DFT results

Task: estimate the HISS result for Sc4SnO2Se [P-6m2].
Answer: calculated bandgap 0.00 eV

Task: estimate the MACE-MPA-0 (machine-learned potential) result for WGe [P213] (remark: without LO-TO splitting).
Answer: highest optical phonon frequency at Γ 244 cm⁻¹

Task: estimate the r2SCAN result for SnCd2Zn3Te6 [P3m1] (remark: without LO-TO splitting).
Answer: highest optical phonon frequency at Γ 180 cm⁻¹

Task: estimate the r2SCAN0+SOC result for Ca2PdH4 [I4/mmm].
Answer: mean atomic volume 12.5 Å3/atom